gas-phase reaction LaCp2(CF3) → LaCp2 + CF3 | CCSD(T)//PBE0-D3(BJ) (remark: not checked against measurements; a large T1 diagnostic) | bond dissociation enthalpy at 298 K: 347.5 kJ mol⁻¹
the gas-phase reaction SiI → Si + I | PBE0-D3(BJ) | bond dissociation enthalpy at 298 K: 305.8 kJ mol⁻¹ | ΔS_rxn at 298 K and 1 bar: 95 J/(mol K)
gas-phase reaction Hf(NMe2)3(NiPr2) → Hf(NMe2)3 + NiPr2 | r2SCAN-D4//PBE0-D3(BJ) (remark: not checked against measurements) | bond dissociation enthalpy at 298 K: 361.9 kJ mol⁻¹
the gas-phase reaction ReI2 → ReI + I | r2SCAN-D4//PBE0-D3(BJ) (remark: a ground state's spin is unsure) | bond dissociation enthalpy at 298 K: 327.3 kJ mol⁻¹
gas-phase reaction ZrCl(NH2)3 → ZrCl(NH2)2 + NH2 | CCSD(T)//PBE0-D3(BJ) (remark: not checked against measurements) | bond dissociation enthalpy at 298 K: 414.6 kJ mol⁻¹
gas-phase reaction BMe2(CF3) → BMe2 + CF3 | PBE0-D3(BJ) (remark: not checked against measurements) | bond dissociation enthalpy at 298 K: 419.8 kJ mol⁻¹ | ΔS_rxn at 298 K and 1 bar: 171 J/(mol K)
gas-phase reaction SnMe3(OSiH3) → SnMe2(OSiH3) + Me | r2SCAN-D4//PBE0-D3(BJ) | bond dissociation enthalpy at 298 K: 262.2 kJ mol⁻¹
gas-phase reaction WCl4 → WCl3 + Cl | ωB97M-V//PBE0-D3(BJ) | bond dissociation enthalpy at 298 K: 363.6 kJ mol⁻¹ | reaction Gibbs energy, Δ_rG, at T = 298 K and p = 1 bar: 323 kJ mol⁻¹ | reaction Gibbs energy, Δ_rG, at T = 500 K and p = 1 bar: 294 kJ mol⁻¹ | reaction Gibbs energy, Δ_rG, at T = 700 K and p = 1 bar: 265 kJ mol⁻¹
gas-phase reaction Si(nPr)(OMe)3 → Si(nPr)(OMe)2 + OMe | PBE0-D3(BJ) (remark: not checked against measurements) | bond dissociation enthalpy at 298 K: 477.7 kJ mol⁻¹ | ΔS_rxn at 298 K and 1 bar: 180 J/(mol K)
gas-phase reaction LaPh3 → LaPh2 + Ph | ωB97M(2)//PBE0-D3(BJ) (remark: not checked against measurements) | bond dissociation enthalpy at 298 K: 324.4 kJ mol⁻¹
gas-phase reaction BiMe2(iPr) → BiMe2 + iPr | ωB97M(2)//PBE0-D3(BJ) (remark: not checked against measurements) | bond dissociation enthalpy at 298 K: 197.7 kJ mol⁻¹
gas-phase reaction BH3(CO) → BH3 + CO | ωB97M-V//PBE0-D3(BJ) (remark: this method missed its lab check) | bond dissociation enthalpy at 298 K: 108.2 kJ mol⁻¹ | reaction Gibbs energy, Δ_rG, at T = 298 K and p = 1 bar: 68 kJ mol⁻¹ | reaction Gibbs energy, Δ_rG, at T = 500 K and p = 1 bar: 40 kJ mol⁻¹ | reaction Gibbs energy, Δ_rG, at T = 700 K and p = 1 bar: 13 kJ mol⁻¹
gas-phase reaction AuCl(PEt3) → AuCl + PEt3 | r2SCAN-D4//PBE0-D3(BJ) (remark: this method missed its lab check) | bond dissociation enthalpy at 298 K: 325.2 kJ mol⁻¹
gas-phase reaction SiF3(NHEt) → SiF3 + NHEt | r2SCAN-D4//PBE0-D3(BJ) (remark: not checked against measurements) | bond dissociation enthalpy at 298 K: 436.1 kJ mol⁻¹
gas-phase reaction Rh(hfac)(chd) → Rh(hfac) + chd, chd: 1,3-cyclohexadiene, hfac: hexafluoroacetylacetonato | ωB97M(2)//PBE0-D3(BJ) (remark: not checked against measurements; a ground state's spin is unsure) | bond dissociation enthalpy at 298 K: 358.1 kJ mol⁻¹
the gas-phase reaction SeMe(CF3) → SeMe + CF3 | CCSD(T)//PBE0-D3(BJ) | bond dissociation enthalpy at 298 K: 271.2 kJ mol⁻¹
gas-phase reaction Ta(NtBu)(NEtMe)3 → Ta(NtBu)(NEtMe)2 + NEtMe | ωB97M(2)//PBE0-D3(BJ) (remark: not checked against measurements) | bond dissociation enthalpy at 298 K: 389.9 kJ mol⁻¹
the gas-phase reaction Y(allyl)3 → Y(allyl)2 + allyl | PBE0-D3(BJ) (remark: not checked against measurements) | bond dissociation enthalpy at 298 K: 294.6 kJ mol⁻¹ | ΔS_rxn at 298 K and 1 bar: 192 J/(mol K)
the gas-phase reaction SiMe2(OMe)2 → SiMe(OMe)2 + Me | PBE0-D3(BJ) | bond dissociation enthalpy at 298 K: 385.3 kJ mol⁻¹ | ΔS_rxn at 298 K and 1 bar: 168 J/(mol K)
gas-phase reaction Hf(NEt2)(OMe)3 → Hf(OMe)3 + NEt2 | r2SCAN-D4//PBE0-D3(BJ) (remark: not checked against measurements) | bond dissociation enthalpy at 298 K: 344.1 kJ mol⁻¹
gas-phase reaction Cu(nacnac)(SMe2) → Cu(nacnac) + Me2S, nacnac: N,N'-dimethyl-2,4-pentanediiminato | ωB97M(2)//PBE0-D3(BJ) (remark: this method missed its lab check) | bond dissociation enthalpy at 298 K: 103.3 kJ mol⁻¹
gas-phase reaction WO2(NH2)2 → WO2(NH2) + NH2 | ωB97M(2)//PBE0-D3(BJ) (remark: not checked against measurements) | bond dissociation enthalpy at 298 K: 418.7 kJ mol⁻¹
gas-phase reaction Si(vinyl)4 → Si(vinyl)3 + vinyl | r2SCAN-D4//PBE0-D3(BJ) (remark: not checked against measurements) | bond dissociation enthalpy at 298 K: 351.2 kJ mol⁻¹
gas-phase reaction HfCl3(StBu) → HfCl3 + StBu | ωB97M(2)//PBE0-D3(BJ) (remark: not checked against measurements) | bond dissociation enthalpy at 298 K: 381.7 kJ mol⁻¹
the gas-phase reaction InH2Me → InH2 + Me | ωB97M-V//PBE0-D3(BJ) (remark: not checked against measurements) | bond dissociation enthalpy at 298 K: 272.5 kJ mol⁻¹ | reaction Gibbs energy, Δ_rG, at T = 298 K and p = 1 bar: 231 kJ mol⁻¹ | reaction Gibbs energy, Δ_rG, at T = 500 K and p = 1 bar: 202 kJ mol⁻¹ | reaction Gibbs energy, Δ_rG, at T = 700 K and p = 1 bar: 173 kJ mol⁻¹
the gas-phase reaction InH2Cl → InH2 + Cl | r2SCAN-D4//PBE0-D3(BJ) (remark: not checked against measurements) | bond dissociation enthalpy at 298 K: 408.7 kJ mol⁻¹
gas-phase reaction Hf(OH)4 → Hf(OH)3 + OH | ωB97M-V//PBE0-D3(BJ) (remark: not checked against measurements) | bond dissociation enthalpy at 298 K: 539.6 kJ mol⁻¹ | reaction Gibbs energy, Δ_rG, at T = 298 K and p = 1 bar: 501 kJ mol⁻¹ | reaction Gibbs energy, Δ_rG, at T = 500 K and p = 1 bar: 475 kJ mol⁻¹ | reaction Gibbs energy, Δ_rG, at T = 700 K and p = 1 bar: 450 kJ mol⁻¹
the gas-phase reaction Hf(MeCp)H3 → Hf(MeCp)H2 + H | ωB97M(2)//PBE0-D3(BJ) (remark: not checked against measurements) | bond dissociation enthalpy at 298 K: 333.4 kJ mol⁻¹
the gas-phase reaction SiCl2(CO) → SiCl2 + CO | r2SCAN-D4//PBE0-D3(BJ) (remark: not checked against measurements) | bond dissociation enthalpy at 298 K: 25.0 kJ mol⁻¹
gas-phase reaction SeEtCl → SeCl + Et | ωB97M(2)//PBE0-D3(BJ) | bond dissociation enthalpy at 298 K: 263.8 kJ mol⁻¹
gas-phase reaction SnH3(NHtBu) → SnH3 + NHtBu | ωB97M(2)//PBE0-D3(BJ) (remark: not checked against measurements) | bond dissociation enthalpy at 298 K: 290.4 kJ mol⁻¹
gas-phase reaction FeCpH(CO)2 → FeCp(CO)2 + H | ωB97M-V//PBE0-D3(BJ) (remark: not checked against measurements; unsure, as CCSD(T) disagrees) | bond dissociation enthalpy at 298 K: 259.1 kJ mol⁻¹ | reaction Gibbs energy, Δ_rG, at T = 298 K and p = 1 bar: 222 kJ mol⁻¹ | reaction Gibbs energy, Δ_rG, at T = 500 K and p = 1 bar: 196 kJ mol⁻¹ | reaction Gibbs energy, Δ_rG, at T = 700 K and p = 1 bar: 169 kJ mol⁻¹